Calculated properties

Calculations on BrClLi6O2 (P4/mmm) (biaxially strained by -1% in the (001) plane) with PBEsol yield a mean electron effective mass of 0.43 electron masses. With PBE, we obtain for NaBr (Cmcm) a mean electron effective mass of 0.33 electron masses. With MS2, we obtain for columbite O2Ti a mean electron effective mass of 1.88 electron masses. In experiments on O2Ti (anatase, I41/amd), the electron mass is 1 m_e (single crystal). Calculations on CaO6PbSnZr (F-43m) with PBEsol (remark: doubtful) yield a mean electron effective mass of 0.36 electron masses. With GFN1-xTB (tight binding), we obtain for a 2D sheet of SSeZr (+1% equibiaxial in-plane strain) a mean electron effective mass of 1.15 electron masses. Calculations on Sn2SiGeO8 (Pmmm) with AM05 yield a mean electron effective mass of 0.18 electron masses. With mBJ, we obtain for Na3SbSeS3 (R3m) (-1.5% biaxial strain in the (0001) plane) a mean electron effective mass of 1.21 electron masses. Calculations on Cd3Mg3SeTe5 (P3m1) (applied [11-20]–[1-100] shear of +3%) with PBEsol+D3(BJ) yield a mean electron effective mass of 0.11 electron masses. Calculations on GaO3Y (C2/m) with LDA yield a mean electron effective mass of 0.39 electron masses. Calculations on GeO6Ti2 (C2) with PBEsol (remark: doubtful) yield a mean electron effective mass of 1.76 electron masses. Calculations on ordered SnSe1.5S0.5 (R-3m) with r2SCAN yield a mean electron effective mass of 0.34 electron masses. With LDA, we obtain for AlB5N6 (Amm2) (at 4.5 GPa) a mean electron effective mass of 0.47 electron masses. With r2SCAN, we obtain for ordered Mg0.75Cd0.25O (Pm-3m) (biaxially strained by -0.5% in the (111) plane) a mean electron effective mass of 0.28 electron masses. Calculations on ordered Sc0.5Al0.5N (P4/mmm) with r2SCAN yield a mean electron effective mass of 0.28 electron masses. With PBEsol, we obtain for InN2Y (R-3m) a mean electron effective mass of 0.18 electron masses. Calculations on TiGe2O6 (C2) (-3% biaxial strain in the (010) plane, other dimensions held) with PBE yield a mean electron effective mass of 1.23 electron masses.